Computed values

At the LAK on r2SCAN geometries level, an O atom (bonded to 3 Zn; to 4 Zn without the defect; 3.21 Å from the defect) at an O vacancy (charge +2; the missing O was bonded to 2 Ga and 1 Zn; nearest metals Zn at 2.3 Å, Ga at 2.9 Å, Ga at 2.9 Å, Zn at 3.0 Å and Zn at 3.2 Å) in amorphous gallium-zinc oxide (1:5 Ga:Zn) (remark: such values missed their lab check; a learned potential made the glass; includes a lasting rearrangement of the glass) shows a ¹⁷O QCC (C_Q) of 3.75 MHz.
According to r2SCAN+rVV10//rev-vdW-DF2, loss of one F atom from adsorbed PF2 to the surface, forming PF* and F*, on Al-terminated NiAl(100) (remark: not checked against measurements; an adsorbate has partly split) has a ΔrE for separately adsorbed species of -1.29 eV.
At the PBEsol ΔSCF on r2SCAN geometries level, Cl on O's site next to Mg on Al's site in α-Al2O3 in R-3c (charge 0, atom: Mg with 5 O at 1.87 to 2.21 Å and 1 Cl at 2.29 Å, part of the defect) (remark: such values missed their lab check, which had only other elements; the frozen core may make Mg's shifts 10 to 20% too large) shows a Mg 2p binding energy minus that of magnesium substituting for aluminum in charge state -1 of 0.72 eV.
According to r2SCAN ΔSCF on r2SCAN+rVV10 geometries, a C atom (bonded to 3 H and Si, and to Al of the surface; one of 2 alike) of intact adsorbed SiMe3Cl on partially F-terminated AlN(0001) (three F to every four top Al atoms) (at a coverage of 1.00/nm²) (remark: its lab check passed, but had no case like this; the slab has an unscreened polarization field; the slab's own field lowers the top's lines by roughly 0.55 eV against the substrate's; at best metastable, as a reacted form is lower; a bond of the surface opens) has a binding energy Eb of the carbon 1s level with respect to the vacuum level of the surface without adsorbates (calibrated to one measured line) of 290.80 eV.
At the DD-r2SCAN level, Hg on Ga's site in CuAu-I ordered InGaAs2 in P-4m2 (an ordered alloy, in its lowest form at each charge) (remark: not checked against measurements) shows a ΔV_rel (q = -1, EF = EV) of 10.3 Å3, a relaxation volume for q = -1, EF at the CBM of -5.6 Å3, a linear strain dependence of the formation energy under in-plane biaxial tension on (001), defect charge -1, Fermi level pinned at the valence band edge of -22 meV/% and a strain derivative of the defect formation energy, dE_f/dε, for uniaxial tensile stress along [100] (tetragonal cell axes), q = -1, EF at the VBM of -11 meV/%.
At the r2SCAN with a full core hole level, an O atom (neighbours Ga at 1.85 Å (which has 4 O), Ga at 1.96 Å (5 O), In at 2.13 Å (5 O)) in amorphous In-Ga oxide (In:Ga = 1:5) (defect-free, quenched sample 2, 1 eV broadening, energy scale calibrated to ZnO's measured peak) (remark: not checked against measurements; a learned potential made the glass) shows an oxygen K-edge photoabsorption cross section at peak 1 of 3 of 1.39 Mb, a maximum cross-section σ_max of O K-edge absorption peak 2 of 3 of 0.67 Mb and an O K-edge XAS peak height (absolute cross section, 3rd of 3 peaks) of 0.75 Mb.
At the rev-vdW-DF2 level, loss of one Br atom from adsorbed SiBrI2 to the surface, forming SiI2* and Br*, on Si-terminated Mo5Si3(110) (remark: not checked against measurements) shows a ΔrE for separately adsorbed species of -0.78 eV.
According to r2SCAN+rVV10 on rescaled rev-vdW-DF2 geometries, inward diffusion of F at the Si-terminated (021) facet of C49-TiSi2 (axes a < c < b, 1.2 F atoms/nm², from its most stable site up to 2.37 Å deep to that 2.37 to 4.73 Å deep) (remark: not checked against measurements; the real surface would probably be partly covered by its own adatoms; a host atom moved far off its site; metastable, as a structure with a displaced host atom lies lower; a lower route may have been missed) has an overall classical barrier height (ZPE excluded) of 1.09 eV.
At the LC-ωPBE-D3(BJ)/SMD//B3LYP-D4 level, H3O⁺-mediated Ge–O bond hydrolysis in Ge(OH)–OGeOH (GeO cluster model) in aqueous solution (3 extra explicit H2O, [etchant] = 1 M, associative pathway) (remark: this method missed its lab check; in ωB97M-V/SMD it lies below a neighboring minimum, so is no barrier from that side) shows a relative Gibbs energy of the third transition state (Ge-O bond formation, 25 °C, separated reactants = 0) of 18.0 kJ/mol and a free energy of the Ge–O bond-breaking transition state TS4 relative to the isolated reactants at 25 °C of 15.2 kJ/mol.
According to r²SCAN, substitutional B on the Ti site in amorphous Ti47N33O20 (mean of the per-site values) (remark: not checked against measurements; a learned potential made the glass) has an E_sub (vs. bulk B and bulk Ti) of 3.06 eV.
At the r²SCAN level, Zr at the Si position adjacent to Zr at the Si position in α-quartz silicon dioxide (net spin moment: 1 μB for charge +1, 0 μB for charge 0) (remark: it has rearranged away from the named sites; the pair isn't bound at some charges; such values missed their lab check) shows an effective phonon energy at charge +1, +1/0 configuration coordinate of 19 meV, an E_rel (q = 0, from the q = +1 geometry) of 1.91 eV, a SHR in charge state 0, from the geometry of charge state +1 of 88, an effective phonon energy at charge 0, +1/0 configuration coordinate of 18 meV and a photoluminescence linewidth at 0 K for recombination of a conduction-band electron with the defect in charge state +1 of 0.58 eV.
At the optB88-vdW on rev-vdW-DF2 geometries level, an ordered monolayer of the thiol C6H5F9S (R-SH → RS* + H*, R = 1H,1H,2H,2H-perfluorohexyl, H* on a surface anion) on bare wurtzite ZnO(10-10) (2.98 molecules per nm², 1 per cell) (remark: not checked against measurements) shows an energy of reaction per attached molecule starting from the unfunctionalised substrate and the gas (negative if downhill) of -2.65 eV.
At the r²SCAN level, a Ga atom (bonded to 5 O; to 4 O without the defect; 2.41 Å from the defect) at interstitial H (charge -1; as a hydroxyl; nearest metals Ga at 2.4 Å, Ga at 2.4 Å, Ga at 2.5 Å, In at 2.6 Å and Ga at 2.8 Å) in amorphous oxide with a metal composition of In:Ga:Zn = 1:4:1 (remark: not checked against measurements; a learned potential made the glass; metals trap two of the electrons, and in HSE06 such forms are almost never as stable as charge +1; includes a lasting rearrangement of the glass; without the cell's charged background, about 0.2 eV higher per unit of positive charge; with the core hole its sign may differ) shows an initial-state chemical shift of the Ga 1s binding energy from its mean in the defect-free film of 0.00 eV and an initial-state chemical shift of the Ga 1s XPS binding energy from the same atom's defect-free value of -0.45 eV.
At the r²SCAN level, molybdenum phosphide (MoP) in P-6m2 (WC-type phase, under pure shear stress on (0001) along [2-1-10]) shows a relative volume change at 1.4% shear strain of 0.0 %, a relative volume change at 3.5% shear strain of 0.1 %, a relative volume change at 7% shear strain of 0.4 %, a relative volume change at 10.5% shear strain of 1.0 %, a relative volume change at 14% shear strain of 1.7 % and a relative volume change at 17.5% shear strain of 2.5 %.
According to r²SCAN, nickel disilicide (NiSi2) in Fm-3m (fluorite lattice, pulled along [100], free to deform laterally and in shear) has a frequency of the softest non-translational phonon mode in a small supercell under 35% tensile strain (negative values denote imaginary modes) of 1.39 THz and a frequency of the softest non-translational phonon mode in a small supercell under 37.5% tensile strain (negative values denote imaginary modes) of 1.04 THz.
At the r²SCAN level, a Ga atom (bonded to 5 O; to 4 O without the defect; 2.26 Å from the defect) at interstitial H (charge -1; as a hydroxyl; nearest metals Ga at 2.3 Å, Ga at 2.3 Å, Zn at 2.8 Å, Zn at 3.0 Å and In at 3.0 Å) in amorphous oxide with a metal composition of In:Ga:Zn = 1:2:1 (remark: such values missed their lab check; a learned potential made the glass; metals trap two of the electrons, and in HSE06 such forms are almost never as stable as charge +1; includes a lasting rearrangement of the glass) shows a ⁷¹Ga C_Q of -12.8 MHz and an asymmetry parameter of the nuclear quadrupole interaction of 0.33.
At the r²SCAN level, the recoil ejection of Nb from the surface of bare Nb(100) (kick along the outward normal to the Nb atom, which has 9 Nb-Nb bonds to the surface and is outermost, 0.87 nm² cell at 0 K) shows an average Nb–Nb bond distance to the substrate before the kick of 3.05 Å, an initial Bader charge of the Nb recoil atom of -0.10 e and an average QTAIM charge of the Nb atoms directly bonded to it before the impulse of -0.03 e.
According to DD-r2SCAN, a lattice vacancy adjacent to a substitutional Si dopant in carbon (C) in Fd-3m (net spin moment: 2 μB for charge 0, 1 μB for charge -1) has a (0/-1) charge transition level above the VBM of 1.56 eV and a (0/-1) charge transition level below the CBM of 4.03 eV.
According to ωB97X-D3(BJ), the reactant complex of the gas-phase protolysis Ta((CH3)3CN)(N(CH3)2)3 + (CH3)3CNH2 → Ta((CH3)3CNH)((CH3)3CN)(N(CH3)2)2 + HN(CH3)2 (spin-zero state) has an interatomic distance R(Ta-N) for the bond cleaved during the reaction of 2.03 Å, a tantalum-nitrogen bond order from Mayer analysis for the bond that the reaction breaks of 1.03, an interatomic distance R(H-N) for the bond cleaved during the reaction of 1.02 Å, a hydrogen-nitrogen bond order from Mayer analysis for the bond that the reaction breaks of 0.94, a Ta–N separation for the bond created by the reaction of 2.46 Å and a MBO of the Ta–N bond that forms in the reaction of 0.29.
At the r2SCAN ΔSCF on HSE06 geometries level, an N atom (bonded to 1 H at 1.01 Å and 2 Si at 1.68 to 1.72 Å; 1.5 Å from the defect's centre; 4.8 Å into the amorphous Si3N4 from the interface at the Ga face (0001) of GaN) at an N vacancy (charge +3; 3.7 Å into the amorphous Si3N4 from the interface at the Ga face (0001) of GaN) in a stack of Si3N4/GaN stack with interfaces on the polar GaN faces (remark: atoms' shifts narrowly missed their lab check; one small model of the interface; includes a wider rearrangement of the stack; a bond of the stack has broken; a lower structure may be missing) shows a defect-induced shift in the N 1s binding energy of the same atom of 1.70 eV.
According to HSE06+D3(BJ), a regular Al-Sn bond near the interface of amorphous Al2O3 on SnO(001) (0.7 Å into the SnO from interface 1, total charge 0, reaction: Al-Sn + HF → Al-F + H-Sn) (remark: one path at one site in one model; may include a change elsewhere in the stack; not checked against measurements) has an energy of the initial state with respect to the neutral site plus free HF of -0.40 eV.
At the r²SCAN level, an extra Ni atom in densified amorphous SiO2 (charge +1, mean over cells) (remark: the glass is a bond-switching model) shows a QTAIM charge of Ni at the start of migration of 0.76 e, a net spin moment at the initial site of the migration path of 1 μB, a shortest interatomic distance to Ni in the initial state of migration of 2.02 Å and an E_strain of the glass (initial state of migration) of 0.60 eV.
At the r²SCAN level, Ti at the Si position adjacent to P at the Si position in 4H-silicon carbide in P63mc (most favourable atomic arrangement for each defect charge) (remark: not checked against measurements) shows a (+1/0) charge transition level above the VBM of 2.16 eV, a pressure coefficient of the (+1/0) transition level relative to the valence band maximum of 10 meV/GPa and a pressure coefficient of EC − ε(+1/0) of -8 meV/GPa.
At the HSE06 on r2SCAN geometries level, a Zn atom (neighbours O at 1.87, 1.96 and 1.96 Å; nearest metal Zn at 2.91 Å; 2.21 Å from the defect) at an O vacancy holding one H (charge 0; as H on metal; the missing O was bonded to 2 Ga and 2 Zn; nearest metals Ga at 1.7 Å, Ga at 1.9 Å, Zn at 2.2 Å, Zn at 2.4 Å and Zn at 3.5 Å) in amorphous gallium-zinc oxide (1:1 Ga:Zn) (remark: a learned potential made the glass; this form is never the stable one in HSE06) shows a s-channel spin population in the atom's projector augmented-wave sphere of 0.014 electrons, a l = 1 projected spin population in the atom's PAW augmentation sphere of 0.025 electrons and a d-orbital spin population in the atom's PAW sphere of 0.017 electrons.